{"compound": "Ga2BAs3", "space_group": "P3m1", "system": "at 0.5 GPa", "method": "PBE", "computed band gap [eV]": 0.0}
{"compound": "SnSi5Ge6", "space_group": "P-4m2", "system": "+1.12% shear strain between [110] and [001]", "method": "HSE06@PBE", "computed band gap [eV]": 0.8}
{"compound": "CdSnS₂", "space_group": "P4mm", "system": "P = 2 GPa", "method": "RPBE", "mean Fermi velocity [10⁵ m/s]": 4.118}
{"compound": "BiP₃Se₂Te₄", "space_group": "Imm2", "system": "P = 4 GPa", "method": "PBEsol", "density of states within about 0.2 eV of the Fermi level [states/eV per atom]": 0.501}